Task: estimate the r2SCAN result for YZr (space group Cmcm).
Answer: imaginary part of the interband dielectric function at 0.5 eV 28, imaginary part of the interband dielectric function at 0.75 eV 25, imaginary part of the interband dielectric function at 1 eV 29, imaginary part of the interband dielectric function at 1.25 eV 32, imaginary part of the interband dielectric function at 1.5 eV 30 and imaginary part of the interband dielectric function at 2 eV 28

Q: What does r2SCAN give for Rh6IrGa (space group P4/mmm)?
A: The imaginary part of the interband dielectric function at 0.5 eV is 138, the imaginary part of the interband dielectric function at 0.75 eV is 99, the imaginary part of the interband dielectric function at 1 eV is 94, the imaginary part of the interband dielectric function at 1.25 eV is 93, the imaginary part of the interband dielectric function at 1.5 eV is 66 and the imaginary part of the interband dielectric function at 2 eV is 36.

Task: estimate the r2SCAN result for Pt$_5$AuZn$_4$ (space group P4/mmm).
Answer: imaginary part of the interband dielectric function at 0.5 eV 37, imaginary part of the interband dielectric function at 0.75 eV 26, imaginary part of the interband dielectric function at 1 eV 17, imaginary part of the interband dielectric function at 1.25 eV 15, imaginary part of the interband dielectric function at 1.5 eV 16 and imaginary part of the interband dielectric function at 2 eV 16

Task: estimate the r2SCAN result for SrMgZnSn$_2$ (space group I$\bar{4}$m2).
Answer: imaginary part of the interband dielectric function at 3 eV 18 and imaginary part of the interband dielectric function at 5 eV 5.4